First-principles data

According to DFT-HSE06, Ti₆ZnAl in Pm3̄ has a lowest Γ-point phonon frequency excluding acoustic modes (imaginary reported as negative) of 153.2 cm^-1.

At the DFT-HSE06 level, SrMgZnSi₂ in I4̄m2 (in the SrAgZnSi₂ lattice) shows a calculated E_gap of 0.0 eV.

At the DFT-PBEsol level, BaZnGa3 in I4mm shows a ΔHf of -0.4 eV/atom.

At the DD-RSH-CAM level, LaLuTa2O8 in C2 shows a calculated E_gap of 7.0 eV.

At the DFT-r2SCAN level, Cs₂RbSbF₆ in R3 shows a ΔHf of -2.8 eV/atom.

According to DFT-r2SCAN, Na₂TaBiO₆ in R3 ((101̄0) biaxial strain, ε = -0.8%) (remark: without LO-TO splitting) has a highest optical phonon frequency at Γ of 837 cm^-1.

According to DFT-PBEsol, La₆MoSe₁₂ in R3̄ has an arithmetic mean of the Voigt and Reuss shear moduli of 19.34 GPa, an isotropic Young's modulus in the Voigt–Reuss–Hill (VRH) scheme of 51.07 GPa, an elastic stiffness constant C11 of 81.67 GPa, an elastic stiffness constant C12 of 45.45 GPa, an elastic stiffness constant C13 of 29.71 GPa and an elastic stiffness constant C33 of 62.11 GPa.

According to DFT-PBEsol, TiMoN₂ in P312 has a resistivity ρ at 300 K of 44 μΩ·cm.

At the BLYP level, Sr4SSe3 in P4/mmm (remark: without LO-TO splitting) shows a highest optical phonon frequency at Γ of 213 cm^-1.

At the DFT-r2SCAN level, BaRh2Cu3 in P6/mmm (remark: doubtful) shows a mean NN distance of 2.668 Å, a length of lattice vector a of 5.190 Å and an average Cu-site bond length (8 nearest neighbors) of 2.605 Å.

At the DFT-r2SCAN level, SmRh₃C in Pm3̄m (remark: doubtful: the cell isn't fully relaxed) shows a mean atomic volume of 15 Å3/atom.

According to DFT-PBEsol, In₃Ga₃P₅As in P3m1 (remark: doubtful: the gap is so narrow that the bands may be inverted) has an electron effective mass m* of 0.07 m_0.

At the N12 level, Sc₂Pd₃In₂ in R3̄m shows an electronic density of states near the Fermi level (within about 0.2 eV) of 0.440 states/eV per atom.

At the HISS+SOC level, BeCdSe₂ in Pmn2₁ (remark: doubtful) shows a harmonic mean of the directional hole effective masses of 0.415 m_0.

According to DFT-HSE06, LaScCu₂O₂Te₂ in P4mm has a ΔHf of -1.9 eV/atom.

According to DFT-HSE06, La2CuGe in Fm-3m has a bulk elastic modulus of 60 GPa.